According to HISS, a normal Si-Si bond near the SiO2/Si0.25Ge0.75(001) interface (relaxed Si0.25Ge0.75) (0.7 Å into the Si0.25Ge0.75 from interface 2, at a site bonded to 2 Ge + 1 O + 1 Si) (remark: one site in one model; shallow levels aren't counted) has a q (E_VBM ≤ E_F ≤ E_CBM, Si0.25Ge0.75) of 0.00 e.